We ran PBEsol on Si: the Si(001) surface with 1 P and 1 H added, and 3 Si removed, structure 2c3e2f and found that its energy referenced to the starting point is -2.30 eV.